Crystal & Theory & Remark & Result \\
\hline
amorphous Al21Si8.8Hf7O63.2 & r2SCAN+rVV10 & a learned potential made the glass & density (d) 4.390 g/cc; E-modulus 126 GPa; average cation CN 4.73; mean nearest-neighbour bond distance 1.848 Å; energy of formation -3.23 eV atom⁻¹ \\
amorphous Zr30Hf28Si22Ti20 oxide & r2SCAN+rVV10 & a learned potential made the glass & density (d) 5.690 g/cc; E-modulus 121 GPa; average cation CN 5.67; mean nearest-neighbour bond distance 2.005 Å; energy of formation -3.43 eV atom⁻¹ \\
amorphous Si15.8Mg12.9Y7.9Al5O48N10.5 & r2SCAN+rVV10 & a learned potential made the glass & density (d) 3.412 g/cc; E-modulus 116 GPa; average cation CN 4.76; mean nearest-neighbour bond distance 1.976 Å; energy of formation -2.82 eV atom⁻¹ \\
amorphous germanium-antimony-selenium (28 at.% Ge, 18 at.% Sb and 54 at.% Se) & r2SCAN+rVV10 & a learned potential made the glass & density (d) 4.943 g/cc; E-modulus 24.8 GPa; mean coordination number (MCN) 2.79; mean nearest-neighbour bond distance 2.532 Å; energy of formation -0.152 eV atom⁻¹ \\